{"formula": "cubic MgZn7Se8", "sg": "F-43m", "case": "bismuth atom occupying a zinc lattice site (Bi_Zn), atomically ordered alloy, substitution at the 4b Wyckoff site, 4 neighbouring Se atoms, average site–Se distance 2.47 Å", "xc": "DD-RSH-CAM", "closest bismuth–zinc distance, charge state -1 [Å]": 2.77, "Bi off-site displacement, q = -1 [Å]": 0.78}